Calculated properties

- SrIn2F8 [C2/m]: DFT-r2SCAN elastic tensor component C46 -11.9 GPa